First-principles data

crystal  case  functional  product-state bond length of the newly formed C–C bond [Å]
4H-polytype SiC, (000-1) surface with bilayer steps, remaining dangling bonds terminated by H  reaction CH3* + H* → CH2* + H2(g) (elimination from an adsorbed fragment; the group's H leaves with the other site's H, and its C atom bonds to that site) at an atom of a step's edge and the lower terrace's nearest (Si-CH3 and C-H), 2.62 nm² supercell  r²SCAN+rVV10  1.63